First-principles data

[r²SCAN] Ge2 Li3 Na1 in Pnma, (001) surface, half a plane of Na termination above Li and, on the other side, half a plane of Na termination above Ge: γ_avg = 0.73 J/m², half the trace of the mean surface stress tensor (tensile positive) = 0.2 N/m
[r²SCAN] Ag1 Pt5 Si1 in P4/mmm, (101) surface, half a plane of Pt termination above Pt and AgSi and, on the other side, half a plane of Pt termination above Pt and Pt: γ_avg = 1.78 J/m², half the trace of the mean surface stress tensor (tensile positive) = 1.4 N/m
[r²SCAN] Cr3 N1 Sn1 in P4̄m2, (110) surface, 2 Cr termination above CrSnN and, on the other side, CrSnN termination above 2 Cr: γ_avg = 1.49 J/m², half the trace of the mean surface stress tensor (tensile positive) = 1.2 N/m
[r²SCAN] B1 Fe4 Gd1 in P6/mmm, (101̄1) surface, Gd termination above Fe and, on the other side, Fe termination above Fe and 2 Fe: γ_avg = 2.18 J/m², half the trace of the mean surface stress tensor (tensile positive) = 0.8 N/m
[r²SCAN] Ni₃In₂S₂ shandite, (0001) surface, In termination above S and, on the other side, S termination above Ni₃In: γ_avg = 0.60 J/m², half the trace of the mean surface stress tensor (tensile positive) = 1.1 N/m
[r²SCAN] Fe2 Si1 Ti1 in Fm3̄m, (100) surface, 2 Fe termination above TiSi and, on the other side, TiSi termination above 2 Fe: γ_avg = 3.59 J/m², half the trace of the mean surface stress tensor (tensile positive) = 4.7 N/m
[r²SCAN] ScMg2Ag in F-43m, (111) surface, ending in half a plane of Mg over Sc and, on the other side, ending in half a plane of Mg over Mg and Ag: γ_avg = 1.21 J/m², half the trace of the mean surface stress tensor (tensile positive) = 1.2 N/m
[r²SCAN] Ca1 O3 Sr2 in P3̄m1, (101̄1) surface, half a plane of Sr termination above O and Sr and, on the other side, half a plane of Sr termination above O and Ca: γ_avg = 0.98 J/m², height of occupied surface states above the valence-band maximum (VBM) = 0.17 eV, lowest empty surface level below the bottom of the conduction band = 1.19 eV, half the trace of the mean surface stress tensor (tensile positive) = 0.9 N/m
[r²SCAN] In2 N1 Ti6 in I4/mmm, (110) surface, Ti₂In₂ termination above Ti₄N and, on the other side, Ti₄N termination above Ti₂In₂: γ_avg = 1.81 J/m², half the trace of the mean surface stress tensor (tensile positive) = 1.5 N/m
[r²SCAN] Ge3 Sm2 Zn6 in P6̄2m, (112̄1) surface, Zn termination above Ge and, on the other side, 4 Zn termination above Zn: γ_avg = 1.01 J/m², half the trace of the mean surface stress tensor (tensile positive) = 1.0 N/m
[r²SCAN] Ba1 Pt1 in P6₃/mmc, (0001) surface, Pt termination above Ba and, on the other side, Ba termination above Pt: γ_avg = 0.80 J/m², half the trace of the mean surface stress tensor (tensile positive) = 0.7 N/m
[r2SCAN+rVV10] As3 Cs2 Mo3 in P6̄m2, (101̄0) surface, half a plane of Cs termination above As and, on the other side, half a plane of Cs termination above Cs: γ_avg = 0.43 J/m², half the trace of the mean surface stress tensor (tensile positive) = 0.3 N/m